| Crystal | Symmetry | Method | Effective mass of electrons [m₀] |
|---|---|---|---|
| Na4ScPu3S8 | R-3m | r2SCAN | 7.40 |
| V$_{3}$O$_{2}$(BO$_{3}$) | P2$_{1}$2$_{1}$2, #18 | r2SCAN+U | 3.60 |
| AgCd$_{2}$TeO$_{6}$ | P1, #1 | r2SCAN | 7.10 |
| Ba3Lu2IrO9 | P-3m1 | r2SCAN | 2.40 |
| Cs$_{2}$InI$_{5}$ | I4mm, #107 | r2SCAN+rVV10 | 0.45 |
| NaGaSiF$_{6}$ | P312, #149 | r2SCAN | 1.20 |
| SrV$_{4}$O$_{9}$ | P4/n, #85 | r2SCAN+U | 8.90 |
| Tl$_{2}$RaO$_{2}$ | R$\bar{3}$m, #166 | r2SCAN+rVV10 | 0.23 |
| Rb$_{2}$NiSnBr$_{6}$ | Fm$\bar{3}$m, #225 | r2SCAN+U+rVV10 | 1.60 |
| Tl4Sc3NpTe8 | R-3m | r2SCAN+rVV10 | 1.00 |
| Sm(OH)2Cl | Pnma | r2SCAN | 1.10 |
| Na2MgMn2O6 | R-3 | r2SCAN+U | 3.20 |
| Ba$_{4}$MgTa$_{10}$O$_{30}$ | Imm2, #44 | r2SCAN | 0.63 |
| orthorhombic hydrogen chloride | - | r2SCAN+rVV10 | 0.48 |
| BaZn(SeO$_{4}$)$_{2}$ | R$\bar{3}$, #148 | r2SCAN | 0.52 |
| C$_{14}$H$_{10}$N$_{2}$O | P$\bar{1}$, #2 | r2SCAN+rVV10 | 4.80 |
| Rb$_{2}$VI$_{4}$Br$_{2}$ | C2/m, #12 | r2SCAN+U+rVV10 | 4.50 |
| PbPtPuO$_{6}$ | P$\bar{3}$1c, #163 | r2SCAN | 11.00 |
| Pt$_{2}$As$_{2}$O$_{7}$ | Fd$\bar{3}$m, #227 | r2SCAN | 1.10 |
| BaCaGeS4 | P21/m, #11 | r2SCAN+rVV10 | 0.88 |
| CdGaIO$_{6}$ | P$\bar{3}$1c, #163 | r2SCAN | 0.33 |
| NaPbIF$_{2}$ | Cmcm, #63 | r2SCAN | 0.77 |
| fluorite uranium(IV) oxide | - | r2SCAN+U | 4.20 |
| Mn$_{5}$SnBr$_{12}$ | C2/m, #12 | r2SCAN+U+rVV10 | 1.70 |
| Rb2Na2CeO4 | C2/m | r2SCAN | 43.00 |
| Cu$_{3}$SiO$_{4}$ | I$\bar{4}$2m, #121 | HSE06 | 2.40 |
| Sr$_{2}$CeN$_{2}$Cl$_{2}$ | I4/mmm, #139 | r2SCAN | 24.00 |
| mercurous sulphate | P2/c, #13 | r2SCAN+rVV10 | 0.40 |
| BiNiV2O8 | P-3m1 | r2SCAN+U | 5.40 |
| Ra$_{3}$Nb$_{2}$VO$_{9}$ | P$\bar{3}$m1, #164 | r2SCAN+U | 1.10 |
| ordered Ga$_{0.75}$Al$_{0.25}$N | Pm, #6 | r2SCAN | 0.23 |
| C$_{36}$H$_{29}$N$_{3}$O$_{8}$ | P1, #1 | r2SCAN+rVV10 | 1.80 |